When arsenic replacing nitrogen in hexagonal Ti3GeN2 (P63/mmc) (substituted fraction x = 1/16) is calculated with BEEF-vdW, the mean density of states in a window of roughly ±0.4 eV centred on EF is 0.504 states/eV per atom.